First-principles data

Within PBEsol, the (001) surface of Mg5MnPt6 (Immm) (12.4 Å film) is found to have a surface formation energy of 1.61 J/m².

Within r2SCAN, La1 O3 Sc1(001) (P2_1/m) (12.8-Å-thick slab) is found to have a surface formation energy of 0.68 J/m².

wurtzite GaP(11-20) (7.7-Å-thick slab) was studied in PBEsol, where its surface formation energy equals 0.77 J/m². As measured, GaP (zinc-blende, F-43m) has a surface energy of 1.9 J/m² ((110) face).

Ni1 Ru1 Sc1 Zn1(110) (F-43m) (4.3-Å-thick slab) was studied in OFR2 (remark: doubtful: it includes the strain energy of another functional's geometry), where its surface formation energy equals 1.50 J/m².

Within PET-OMat-S (machine-learned potential), Mg1 S2 Zn1(11-20) (P3m1) (3.9-Å-thick slab) is found to have a surface formation energy of 0.37 J/m².

Within PBEsol, Pb4 S1 Se4 Sn1(010) (C2/m) (8.5-Å-thick slab) is found to have a surface formation energy of 0.35 J/m².

La1 Si4 Sr1(100) (I-4m2) (8.7-Å-thick slab) was studied in MACE-MPA-0 (machine-learned potential), where its surface formation energy equals 0.85 J/m².

Mg1 Rh1 Si2(010) (Cmcm) (13.4-Å-thick slab) was studied in HSE12s (remark: doubtful: it includes the strain energy of another functional's geometry), where its surface formation energy equals 1.26 J/m².